Simulation summary

According to rSCAN, cubic Si3N4 (remark: doubtful: it includes the strain energy of another functional's geometry) has a relative energy vs. the P31c polymorph of 162.2 meV/atom.